Simulation summary

* B1 Eu1 N2 in R$\bar{3}$c: DFT-r2SCAN interband ε$_{2}$ at 0.5 eV 26, interband ε$_{2}$ at 0.75 eV 15, interband ε$_{2}$ at 1 eV 7.1, interband ε$_{2}$ at 1.25 eV 5.8, interband ε$_{2}$ at 1.5 eV 4.5, interband ε$_{2}$ at 2 eV 2.1
* Ca1 Mg3 Rh1 in P2$_{1}$/m: DFT-r2SCAN interband ε$_{2}$ at 0.5 eV 90, interband ε$_{2}$ at 0.75 eV 55, interband ε$_{2}$ at 1 eV 40, interband ε$_{2}$ at 1.25 eV 26, interband ε$_{2}$ at 1.5 eV 16, interband ε$_{2}$ at 2 eV 9.7
* La9 Mg5 Ni4 in P4/mmm: DFT-r2SCAN interband ε$_{2}$ at 0.5 eV 94, interband ε$_{2}$ at 0.75 eV 63, interband ε$_{2}$ at 1 eV 35, interband ε$_{2}$ at 1.25 eV 29, interband ε$_{2}$ at 1.5 eV 23, interband ε$_{2}$ at 2 eV 17
* Bi3 Sn3 Zr10 in P$\bar{6}$2m: DFT-r2SCAN interband ε$_{2}$ at 3 eV 11, interband ε$_{2}$ at 5 eV 12
* Ir1 Mg1 Nb1 Rh1 in F$\bar{4}$3m: DFT-r2SCAN interband ε$_{2}$ at 3 eV 26, interband ε$_{2}$ at 5 eV 13
* Au4 Mg1 Sc3 in R$\bar{3}$m: DFT-r2SCAN interband ε$_{2}$ at 3 eV 7.5, interband ε$_{2}$ at 5 eV 8.2
* Ni9 Sb1 Sn2 in P4/mmm: DFT-r2SCAN interband ε$_{2}$ at 3 eV 8.6, interband ε$_{2}$ at 5 eV 9.0
* FeCoP in P-62m: DFT-r2SCAN interband ε$_{2}$ at 3 eV 17, interband ε$_{2}$ at 5 eV 7.4
* Ga5 Pd5 Sr2 in Pmmm: DFT-r2SCAN interband ε$_{2}$ at 0.5 eV 101, interband ε$_{2}$ at 0.75 eV 63, interband ε$_{2}$ at 1 eV 32, interband ε$_{2}$ at 1.25 eV 18, interband ε$_{2}$ at 1.5 eV 12, interband ε$_{2}$ at 2 eV 9.8
* B1 Pt2 in Pnma: DFT-r2SCAN interband ε$_{2}$ at 0.5 eV 33, interband ε$_{2}$ at 0.75 eV 27, interband ε$_{2}$ at 1 eV 19, interband ε$_{2}$ at 1.25 eV 15, interband ε$_{2}$ at 1.5 eV 19, interband ε$_{2}$ at 2 eV 17
* Cu1 Ga4 Y1 in Cmcm: DFT-r2SCAN interband ε$_{2}$ at 3 eV 17, interband ε$_{2}$ at 5 eV 6.1
* Ba2 In1 Pt1 in Amm2: DFT-r2SCAN interband ε$_{2}$ at 0.5 eV 47, interband ε$_{2}$ at 0.75 eV 27, interband ε$_{2}$ at 1 eV 21, interband ε$_{2}$ at 1.25 eV 17, interband ε$_{2}$ at 1.5 eV 14, interband ε$_{2}$ at 2 eV 14